{"formula": "gas-phase dissociative electron attachment e⁻ + Co(EtCp)(OH) → Co(EtCp) + OH⁻", "xc": "ωB97M-V//ωB97X-D3(BJ)", "remark": "not checked against measurements", "thermochemical threshold energy at 0 K [eV]": 2.53}
{"formula": "the gas-phase dissociative electron attachment e⁻ + Sb(NEtMe)2(OH) → Sb(NEtMe)(OH)⁻ + NEtMe", "xc": "ωB97M-V//ωB97X-D3(BJ)", "remark": "not checked against measurements", "thermochemical threshold energy at 0 K [eV]": 1.27}
{"formula": "gas-phase dissociative electron attachment e⁻ + BMe2(OPh) → BMe2⁻ + OPh", "xc": "CCSD(T)//ωB97X-D3(BJ)", "remark": "not checked against measurements", "thermochemical threshold energy at 0 K [eV]": 4.98}
{"formula": "gas-phase dissociative electron attachment e⁻ + LaH(NMe2)2 → La(NMe2)2 + H⁻", "xc": "PBE0-D3(BJ)//ωB97X-D3(BJ)", "remark": "not checked against measurements", "thermochemical threshold energy at 0 K [eV]": 2.19}
{"formula": "gas-phase ion-pair formation e⁻ + Mn(EtCp)(OH) → Mn(OH)⁺ + EtCp⁻ + e⁻", "xc": "ωB97M-V//ωB97X-D3(BJ)", "remark": "not checked against measurements", "thermochemical threshold energy at 0 K [eV]": 8.97}
{"formula": "the gas-phase dissociative electron attachment e⁻ + SbMe2(NiPr2) → SbMe(NiPr2)⁻ + CH3", "xc": "B2GP-PLYP-D3(BJ)//ωB97X-D3(BJ)", "remark": "not checked against measurements", "thermochemical threshold energy at 0 K [eV]": 1.46}
{"formula": "gas-phase dissociative ionization e⁻ + YCp2Br → YCp2 + Br⁺ + 2 e⁻", "xc": "ωB97M-V//ωB97X-D3(BJ)", "remark": "not checked against measurements", "thermochemical threshold energy at 0 K [eV]": 16.63}
{"formula": "gas-phase dissociative electron attachment e⁻ + AlCl2(dmae) → AlCl2⁻ + dmae", "case": "dmae: 2-dimethylaminoethoxo", "xc": "CCSD(T)//ωB97X-D3(BJ)", "remark": "not checked against measurements", "thermochemical threshold energy at 0 K [eV]": 3.96}
{"formula": "gas-phase dissociative ionization e⁻ + LaH(OEt)2 → LaH(OEt)⁺ + OEt + 2 e⁻", "xc": "CCSD(T)//ωB97X-D3(BJ)", "remark": "not checked against measurements; a structure keeps a stray imaginary mode", "thermochemical threshold energy at 0 K [eV]": 9.92}
{"formula": "gas-phase dissociative ionization e⁻ + NbF4(OiPr) → NbF4⁺ + OiPr + 2 e⁻", "xc": "r2SCAN-D4//ωB97X-D3(BJ)", "remark": "not checked against measurements", "thermochemical threshold energy at 0 K [eV]": 12.07}
{"formula": "the gas-phase dissociative electron attachment e⁻ + Sn(Me-amd)2 → Sn(Me-amd)⁻ (rearranged) + Me-amd", "case": "Me-amd: N,N'-dimethylacetamidinato", "xc": "ωB97M-V//ωB97X-D3(BJ)", "remark": "not checked against measurements; a ground state's spin is unsure", "thermochemical threshold energy at 0 K [eV]": 3.06}
{"formula": "gas-phase DEA reaction PtF5 + e⁻ → PtF4 + F⁻", "xc": "CCSD(T)//ωB97X-D3(BJ)", "remark": "not checked against measurements", "thermochemical threshold energy at 0 K [eV]": -2.03}